{"compound": "single adatom of Na on a one-layer-thick WSe₂ sheet", "method": "r²SCAN+rVV10", "nearest-neighbor Se distance at the saddle point of the minimum-barrier hop [angstrom]": 2.88, "adatom height at the transition state of the easiest hop, relative to the clean surface's outermost atom [angstrom]": 2.37, "net atomic charge from Bader analysis at the saddle of the easiest hop [e]": 0.72, "unsigned Hirshfeld spin moment of the adatom in the transition state for the easiest hop [μB]": 0.24}